PBE run on ordered Hf0.5Zr0.5O2 (space group No. 115) finished: cell length a = 3.612 Å, c lattice constant = 5.262 Å, volumetric mass density = 8.074 g/cm³, mean nearest-neighbor separation = 2.076 Å, minimum distance from Zr to its nearest neighbors = 2.079 Å, longest Zr bond length in the first coordination shell = 2.079 Å
PBEsol run on CaPb3 (space group No. 221) finished: cell length a = 4.866 Å, volumetric mass density = 9.534 g/cm³, mean nearest-neighbor separation = 3.441 Å; vs measured: a = 4.901 Å (Cu3Au type, at 75.2 at.% Pb)
PBE run on ordered Hf0.25Zr0.5Ti0.25N (space group No. 25), +1% uniaxial strain along [100] finished: cell length a = 3.161 Å, lattice constant b = 5.391 Å, c lattice constant = 5.398 Å, volumetric mass density = 8.391 g/cm³, mean nearest-neighbor separation = 2.227 Å, minimum distance from Ti to its nearest neighbors = 2.198 Å
PBE+U run on EuLa2Ni3Zn (space group No. 63) finished: cell length a = 4.312 Å, lattice constant b = 10.39 Å, c lattice constant = 13.35 Å
rev-vdW-DF2 run on CdSnS2 (space group No. 187) finished: cell length a = 4.109 Å, c lattice constant = 16.92 Å, volumetric mass density = 3.965 g/cm³, mean nearest-neighbor separation = 2.566 Å
PBEsol run on NbWMo5 (space group No. 42) finished: cell length a = 3.146 Å, lattice constant b = 4.455 Å, c lattice constant = 31.22 Å, volumetric mass density = 11.49 g/cm³, mean nearest-neighbor separation = 2.706 Å, minimum distance from W to its nearest neighbors = 2.708 Å
rev-vdW-DF2 run on Mo2SeTe3 (space group P-6m2), -0.5% biaxial strain in the (0001) plane finished: cell length a = 3.458 Å, c lattice constant = 27.67 Å, volumetric mass density = 7.576 g/cm³, mean nearest-neighbor separation = 2.669 Å, minimum distance from Mo to its nearest neighbors = 2.566 Å, longest Mo bond length in the first coordination shell = 2.726 Å
PBEsol run on TiMoSi4 (space group No. 22) finished: cell length a = 4.653 Å, lattice constant b = 8.183 Å, c lattice constant = 8.518 Å, volumetric mass density = 5.246 g/cm³, mean nearest-neighbor separation = 2.503 Å, minimum distance from Ti to its nearest neighbors = 2.534 Å